Cu₂PdZn₈ [No. 44] by DFT-r2SCAN → plasma frequency 6.67 eV, rms Fermi velocity 9.51 ×10⁵ m/s, resistivity times mean free path 11.2 ×10⁻¹⁶ Ω m², lowest plasma frequency 5.37 eV, highest plasma frequency 7.46 eV, resistivity times mean free path along best axis 9.38 ×10⁻¹⁶ Ω m²
SrZrPt2 [P4/mmm] by DFT-r2SCAN → plasma frequency 4.55 eV, rms Fermi velocity 5.80 ×10⁵ m/s, resistivity times mean free path 14.9 ×10⁻¹⁶ Ω m², lowest plasma frequency 3.62 eV, highest plasma frequency 4.95 eV, resistivity times mean free path along best axis 13.6 ×10⁻¹⁶ Ω m²
NiPSe [No. 31] by DFT-r2SCAN → plasma frequency 4.27 eV, rms Fermi velocity 4.23 ×10⁵ m/s, resistivity times mean free path 12.5 ×10⁻¹⁶ Ω m², lowest plasma frequency 4.08 eV, highest plasma frequency 4.46 eV, resistivity times mean free path along best axis 11.1 ×10⁻¹⁶ Ω m²
HfTiNbPd [P4mm] by DFT-r2SCAN → plasma frequency 5.00 eV, rms Fermi velocity 4.63 ×10⁵ m/s, resistivity times mean free path 9.54 ×10⁻¹⁶ Ω m², lowest plasma frequency 3.88 eV, highest plasma frequency 5.47 eV, resistivity times mean free path along best axis 7.97 ×10⁻¹⁶ Ω m²
NSiTi₃ [No. 63] by DFT-r2SCAN → plasma frequency 3.42 eV, rms Fermi velocity 3.53 ×10⁵ m/s, resistivity times mean free path 15.6 ×10⁻¹⁶ Ω m², lowest plasma frequency 2.16 eV, highest plasma frequency 4.75 eV, resistivity times mean free path along best axis 8.52 ×10⁻¹⁶ Ω m²
Ba4InI2Br [P2/m] by r2SCAN+rVV10 → plasma frequency 1.90 eV, rms Fermi velocity 4.00 ×10⁵ m/s, resistivity times mean free path 57.7 ×10⁻¹⁶ Ω m², lowest plasma frequency 1.80 eV, highest plasma frequency 2.03 eV, resistivity times mean free path along best axis 52.2 ×10⁻¹⁶ Ω m²
Pt12CuIn3 [P4/mmm] by DFT-r2SCAN → plasma frequency 4.03 eV, rms Fermi velocity 3.12 ×10⁵ m/s, resistivity times mean free path 10.5 ×10⁻¹⁶ Ω m², lowest plasma frequency 3.24 eV, highest plasma frequency 4.38 eV, resistivity times mean free path along best axis 9.06 ×10⁻¹⁶ Ω m²
AuPdZn₅ [No. 123] by DFT-r2SCAN → plasma frequency 7.90 eV, rms Fermi velocity 11.6 ×10⁵ m/s, resistivity times mean free path 9.62 ×10⁻¹⁶ Ω m², lowest plasma frequency 6.55 eV, highest plasma frequency 8.50 eV, resistivity times mean free path along best axis 8.51 ×10⁻¹⁶ Ω m²
AuS₆Ta₂ [No. 12] by r2SCAN+rVV10 → plasma frequency 2.10 eV, rms Fermi velocity 3.79 ×10⁵ m/s, resistivity times mean free path 48.6 ×10⁻¹⁶ Ω m², lowest plasma frequency 0.54 eV, highest plasma frequency 3.44 eV, resistivity times mean free path along best axis 18.9 ×10⁻¹⁶ Ω m²
Pd₅SrTe₂ [No. 71] by DFT-r2SCAN → plasma frequency 3.25 eV, rms Fermi velocity 3.94 ×10⁵ m/s, resistivity times mean free path 19.8 ×10⁻¹⁶ Ω m², lowest plasma frequency 2.84 eV, highest plasma frequency 3.83 eV, resistivity times mean free path along best axis 14.4 ×10⁻¹⁶ Ω m²
AlZn₃ [No. 123] by DFT-r2SCAN → plasma frequency 11.38 eV, rms Fermi velocity 15.9 ×10⁵ m/s, resistivity times mean free path 6.17 ×10⁻¹⁶ Ω m², lowest plasma frequency 11.08 eV, highest plasma frequency 11.52 eV, resistivity times mean free path along best axis 6.07 ×10⁻¹⁶ Ω m²
InPdPu [No. 194] by DFT-r2SCAN → plasma frequency 2.87 eV, rms Fermi velocity 2.83 ×10⁵ m/s, resistivity times mean free path 19.0 ×10⁻¹⁶ Ω m², lowest plasma frequency 2.72 eV, highest plasma frequency 3.15 eV, resistivity times mean free path along best axis 16.0 ×10⁻¹⁶ Ω m²
ScFe2 [Fd-3m] by DFT-r2SCAN → plasma frequency 3.56 eV, rms Fermi velocity 3.35 ×10⁵ m/s, resistivity times mean free path 15.1 ×10⁻¹⁶ Ω m², spin polarisation of current 39 %
Sc4Mn2Ga3C3 [C2/c] by DFT-r2SCAN → plasma frequency 2.16 eV, rms Fermi velocity 3.87 ×10⁵ m/s, resistivity times mean free path 49.1 ×10⁻¹⁶ Ω m², lowest plasma frequency 0.42 eV, highest plasma frequency 2.67 eV, resistivity times mean free path along best axis 34.0 ×10⁻¹⁶ Ω m²
AlCu₂Y [No. 194] by DFT-r2SCAN → plasma frequency 4.93 eV, rms Fermi velocity 5.29 ×10⁵ m/s, resistivity times mean free path 12.0 ×10⁻¹⁶ Ω m², lowest plasma frequency 3.66 eV, highest plasma frequency 5.45 eV, resistivity times mean free path along best axis 10.5 ×10⁻¹⁶ Ω m²
WFe5 [F-43m] by DFT-r2SCAN → plasma frequency 3.36 eV, rms Fermi velocity 2.39 ×10⁵ m/s, resistivity times mean free path 11.8 ×10⁻¹⁶ Ω m², spin polarisation of current 14 %
Al₄Au₂Ba₃ [No. 12] by DFT-r2SCAN → plasma frequency 2.76 eV, rms Fermi velocity 3.67 ×10⁵ m/s, resistivity times mean free path 26.4 ×10⁻¹⁶ Ω m², lowest plasma frequency 1.82 eV, highest plasma frequency 3.68 eV, resistivity times mean free path along best axis 16.2 ×10⁻¹⁶ Ω m²
VSi2 [Fddd] by DFT-r2SCAN → plasma frequency 3.18 eV, rms Fermi velocity 3.35 ×10⁵ m/s, resistivity times mean free path 17.4 ×10⁻¹⁶ Ω m², lowest plasma frequency 2.99 eV, highest plasma frequency 3.31 eV, resistivity times mean free path along best axis 16.6 ×10⁻¹⁶ Ω m²; vs experimental value: VSi2 (P6222): plasma energy = 2.75 eV (optical)
Nb₆TaW [No. 123] by DFT-r2SCAN → plasma frequency 7.97 eV, rms Fermi velocity 6.00 ×10⁵ m/s, resistivity times mean free path 4.95 ×10⁻¹⁶ Ω m², lowest plasma frequency 7.85 eV, highest plasma frequency 8.22 eV, resistivity times mean free path along best axis 4.79 ×10⁻¹⁶ Ω m²
RhSi₃V₁₂ [No. 47] by DFT-r2SCAN → plasma frequency 2.33 eV, rms Fermi velocity 1.74 ×10⁵ m/s, resistivity times mean free path 17.4 ×10⁻¹⁶ Ω m², lowest plasma frequency 2.28 eV, highest plasma frequency 2.41 eV, resistivity times mean free path along best axis 15.1 ×10⁻¹⁶ Ω m²
MnNa₃Sb₂Se₆ [No. 12] by DFT-r2SCAN → plasma frequency 1.80 eV, rms Fermi velocity 2.55 ×10⁵ m/s, resistivity times mean free path 41.5 ×10⁻¹⁶ Ω m², lowest plasma frequency 1.03 eV, highest plasma frequency 2.08 eV, resistivity times mean free path along best axis 31.8 ×10⁻¹⁶ Ω m²
In₉La₂Y [No. 123] by DFT-r2SCAN → plasma frequency 5.17 eV, rms Fermi velocity 7.31 ×10⁵ m/s, resistivity times mean free path 14.6 ×10⁻¹⁶ Ω m², lowest plasma frequency 5.14 eV, highest plasma frequency 5.24 eV, resistivity times mean free path along best axis 14.6 ×10⁻¹⁶ Ω m²
Ba₂Mg₁₂Pt₇ [No. 174] by DFT-r2SCAN → plasma frequency 3.26 eV, rms Fermi velocity 5.14 ×10⁵ m/s, resistivity times mean free path 25.0 ×10⁻¹⁶ Ω m², lowest plasma frequency 2.76 eV, highest plasma frequency 4.08 eV, resistivity times mean free path along best axis 16.5 ×10⁻¹⁶ Ω m²
Al₂Ga₅Zn₂ [No. 2] by DFT-r2SCAN → plasma frequency 8.06 eV, rms Fermi velocity 11.4 ×10⁵ m/s, resistivity times mean free path 9.21 ×10⁻¹⁶ Ω m², lowest plasma frequency 7.53 eV, highest plasma frequency 8.51 eV, resistivity times mean free path along best axis 8.53 ×10⁻¹⁶ Ω m²